Computed values

Crystal	Space group	Case	Theory	Calculated E_gap [eV]
monoclinic Si₂H₂Cl₄	P2₁/c	under an applied pressure of 6 GPa	HSE06	5.3
triclinic C₆H₁₀BrNO₂	P-1	-	PBEsol+D3(BJ)	4.4